{"formula": "bare Ru(0001) slab", "case": "surface Ru atom (bonded to 9 Ru, and to Mg of the adsorbate; 0.1 Å below the adsorbate-free surface's top heavy atom; one of 2 alike) beside intact adsorbed MgCp2, adsorbed at a surface density of 0.99 × 10¹⁴ per cm²", "xc": "PBEsol ΔSCF on r2SCAN+rVV10 geometries", "remark": "its lab check passed, but had no case like this; partly dissociated, with a bond stretched by over 18%", "ruthenium 3d5/2 electron binding energy below the Fermi level after calibration against a single experimental peak [eV]": 279.51, "Ru 3d5/2 chemical shift referenced to the substrate's own Ru 3d5/2 line [eV]": -0.48}
{"formula": "bare RuAl(110)", "case": "surface Ru atom (bonded to 6 Al and 4 Ru, and to Al of the adsorbate; level with the adsorbate-free surface's top heavy atom) beside reacted AlMe2(OiPr) (split into C4H10AlO (on Al and Ru) and CH3 (on Ru)), coverage 1.00 per nm²", "xc": "RPBE ΔSCF on r2SCAN+rVV10 geometries", "remark": "its lab check passed, but had no case like this; its calibration, in a metal, may not carry over; other products may be lower", "ruthenium 3d5/2 electron binding energy below the Fermi level after calibration against a single experimental peak [eV]": 278.59}